Ru(0001), with a quarter layer of O in hcp hollows (2×2), after adsorbing 4.0 Cl per nm², 1.01 nm² cell / rev-vdW-DF2//r2SCAN+rVV10 (remark: a rebuilt layer, which a real surface needn't reach; r2SCAN+rVV10 missed its lab check on level shifts) / surface work function 5.35 eV / ΔΦ relative to the unmodified surface -0.09 eV
amorphous SiO2 bearing 4.1 fluorine atoms per square nanometer, reaction MoCl5 → MoCl4* + Cl* (opening one of the surface's Si-O bonds), 1.45 nm² surface unit cell / r2SCAN+rVV10 (remark: one patch of a glass that a learned potential made; the slab has a lower form) / net Bader charge of the reacting Si atom at the TS 3.28 e / net Bader charge of the reacting O atom at the TS -1.39 e / net Bader charge of the reacting Mo atom at the TS 2.23 e / net Bader charge of the reacting Cl atom at the TS -0.70 e
bare Si(100) in the p(2×2) buckled-dimer reconstruction, O atom (bonded to H and O, and to Si of the surface) of intact adsorbed H2O2, coverage = 0.85/nm2 / HSE06 ΔSCF on r2SCAN+rVV10 geometries (remark: not checked against measurements; at best metastable, as a reacted form is lower; less sure, as electrons probably drifted into a level that the hole pulls down) / chemical shift ΔE_b of the O 1s photoelectron line, referred to O attached to H and a second O in gas-phase H2O2 -0.98 eV
melt-quenched amorphous InGaZnO4 (quench rate 3 K/ps), Ga atom (with a share of the trapped electrons; neighbours O at 1.90, 1.94 and 1.97 Å; nearest metal In at 2.71 Å; 1.58 Å from the defect) at an O vacancy holding one H (charge -1; as H on metal; the missing O was bonded to 1 In and 2 Ga; nearest metals Ga at 1.6 Å, In at 1.6 Å, Ga at 2.2 Å, In at 3.1 Å and Ga at 3.6 Å) / r2SCAN (remark: such values missed their lab check; a learned potential made the glass; metals trap two of the electrons, and in HSE06 such forms are almost never as stable as charge +1) / C_Q (e²qQ/h) of ⁷¹Ga -22.0 MHz / quadrupolar asymmetry parameter η_Q 0.06
homogeneous gas reaction in which MoO2Br2 and AlH3 swap ligands to yield MoH(O)2Br and AlH2Br / ωB97M-V//ωB97X-D3(BJ) (remark: not checked against measurements) / ΔH_r(T = 298 K) -35.9 kJ/mol / ΔG of reaction at 100 °C and 1 bar -45.2 kJ/mol / ΔG of reaction at 200 °C and 1 bar -47.9 kJ/mol / ΔG of reaction at 300 °C and 1 bar -50.6 kJ/mol / ΔG of reaction at 400 °C and 1 bar -53.4 kJ/mol
amorphous Al2O3 with an OH coverage of 7.2 nm⁻², etch step *Al + *OH + HBr(g) → *Al-Br + H2O(g) (HBr turning OH into H2O), surface unit cell of 1.11 nm² / HSE06-D3(BJ)//r2SCAN+rVV10 (remark: not checked against measurements; a higher saddle may lie on the way; a lower path may exist; one patch of a glass that a learned potential made; other bonds change too; the saddle covers only a later part of the step; the surface is metastable, as it has a lower form) / activation barrier relative to the initial state 0.01 eV / transition-state energy vs. reactants at infinite separation -0.71 eV
amorphous Si3N4, surface groups: 4.3 NH2/nm² + 4.3 NH/nm², reaction [C5H7O2]* + Mo(NMe2)4 → NMe2* + [C5H7O2]Mo(NMe2)3 (Mo(NMe2)4 = tetrakis(dimethylamido)molybdenum) at a full inhibitor layer of acetylacetone (enol) (bound by Hacac + NH2* → C5H7O2* + NH3; 3.4 per nm²), less one molecule per cell,, 1.16 nm² surface unit cell, gas-phase pressure of 10 Pa / transition-state theory on optB88-vdW//r2SCAN+rVV10 (remark: not checked against measurements; from a constrained structure, not a true saddle; its edge-sharing tetrahedra may be unusually reactive; one patch of a glass that a learned potential made; the final products' energy is unknown; the slab has a lower form; with estimated vibrations) / log10 of the net rate per site in s⁻¹ at 150 °C, for this reaction in the absence of competing ones -37.3 / log10 of the net rate per site in s⁻¹ at 250 °C, for this reaction in the absence of competing ones -30.6 / log10 of the net rate per site in s⁻¹ at 350 °C, for this reaction in the absence of competing ones -26.2
F-covered amorphous HfO2 (6.7 F atoms/nm²), ligand transfer F* + Al(CH3)3 → CH3* + AlF(CH3)2, which hands CH3 to a top Hf atom (originally bonded to 5 F and 1 O), surface unit cell of 1.19 nm² / r2SCAN+rVV10 (remark: one patch of a glass that a learned potential made; the surface is metastable, as it has a lower form) / product-state length of the new C-Hf bond 2.19 Å
isolated Ru_ad on Cu(111) (biaxial tension, ε = 3%) / r2SCAN+rVV10 (remark: not checked against measurements) / activation energy for adatom hopping along the easiest direction 0.028 eV
SiH adsorbed on Co/Si-terminated CoSi(100), 1.17 nm² surface supercell / r2SCAN+rVV10//rev-vdW-DF2 (remark: not checked against measurements; the surface itself rearranges; the slab's lower magnetic state isn't used) / adlayer formation energy per adsorbate at 13.7/nm², with gaseous SiH4 and H2 as reference states -0.46 eV / adlayer formation energy per adsorbate at 14.5/nm², with gaseous SiH4 and H2 as reference states -0.38 eV
an O vacancy near the interface of amorphous HfO2 on amorphous InGaZnO4, 2.7 Å into the amorphous InGaZnO4 from interface 1, at a site bonded to 1 Ga + 1 In + 1 Zn / HISS (remark: one site in one model; one charge is only metastable; the glass itself may hold the carrier; a lower structure may be missing; the same calculation in HSE06 missed its lab check) / E(+2/+1) − E_V, with E_V of amorphous InGaZnO4 3.66 eV
the reaction TiCl3* → TiCl2* + Cl* on Si-terminated C54-TiSi2(111) / harmonic transition-state theory on r2SCAN+rVV10//rev-vdW-DF2 (remark: the same calculation in rev-vdW-DF2 missed its lab check on barriers; the saddle has no imaginary mode on a rigid slab; an earlier saddle may be higher; the saddle is mainly another motion than the bond's breaking) / log10 k_f(200 °C) in s⁻¹ 9.4 / log10 k_f(300 °C) in s⁻¹ 9.9 / log10 k_f(400 °C) in s⁻¹ 10.2 / lg(k_rev/s⁻¹) at 300 °C, site-normalised, unit coverages 10.4
hexagonal AlN in P6_3mc, wurtzite-type, compressed along [2-1-10] with transverse and shear stresses relaxed to zero / r2SCAN (remark: past the first instability in r2SCAN) / true stress in compression at 16% strain 89.5 GPa / true stress in compression at 18% strain 107.2 GPa / true stress in compression at 20% strain 130.2 GPa / true stress in compression at 22% strain 154.2 GPa / true stress in compression at 24% strain 183.7 GPa / true stress in compression at 26% strain 216.0 GPa
unsupported (111) nanosheet comprising 5 cationic layers of orthorhombic Pca21-Hf0.5Zr0.5O2, polarization along the c axis, alternating Hf/Zr layers, coverage of 1 H2O per 45 Å² on each surface / r2SCAN+rVV10 (remark: not checked against measurements; includes the effect of the field from its faces' net charge) / excess normal force per unit width per face along the 7.14 Å cell edge (positive in tension) 1.17 N/m / excess stress per surface transverse to the 7.14 Å cell edge (positive values tensile) 1.23 N/m / excess shear stress per face along the 7.14 Å cell edge (absolute value) 0.31 N/m
the gas-phase reaction BMe2(NMe2) → BMe(NMe2) + Me / PBE0-D3(BJ) (remark: not checked against measurements) / bond strength as the dissociation enthalpy at T = 298 K 413.0 kJ/mol / reaction entropy at 298 K and 1 bar 166 J/(mol K)
Mo((CH3)3CN)2(CH3)Cl adsorbed on Mo(110) / optB88-vdW//rev-vdW-DF2 (remark: the same calculation in rev-vdW-DF2 missed its lab check; a ligand is bound by another atom than usual) / formation energy referenced to solid Mo and gas-phase CH4, NH3, HCl and H2 1.67 eV